First-principles data

## W on Ni's site in amorphous Ni55W45, mean over sites
RPBE on r2SCAN geometries results
remark: not checked against measurements; a learned potential made the glass; only 2 sites gave a value; sites were chosen for an easy hop of the host's atom
binding energy of the solute–V_Ni pair at neighbouring sites (positive = bound): 0.00 eV

## Ni-site Au in amorphous Ni$_{55}$W$_{45}$, arithmetic mean over sites
RPBE on r2SCAN geometries results
remark: not checked against measurements; a learned potential made the glass; only 1 site gave a value; sites were chosen for an easy hop of the host's atom
binding energy of the solute–V_Ni pair at neighbouring sites (positive = bound): -0.14 eV

## Ni-site Be in amorphous Ni$_{50}$Zr$_{50}$, arithmetic mean over sites
RPBE on r2SCAN geometries results
remark: not checked against measurements; a learned potential made the glass; only 2 sites gave a value; sites were chosen for an easy hop of the host's atom
binding energy of the solute–V_Ni pair at neighbouring sites (positive = bound): -0.05 eV
energy barrier for hopping into an adjacent Ni vacancy: 0.48 eV

## Ni-site Ti in amorphous Ni$_{55}$W$_{45}$, arithmetic mean over sites
RPBE on r2SCAN geometries results
remark: not checked against measurements; a learned potential made the glass; only 2 sites gave a value; sites were chosen for an easy hop of the host's atom
binding energy of the solute–V_Ni pair at neighbouring sites (positive = bound): 0.07 eV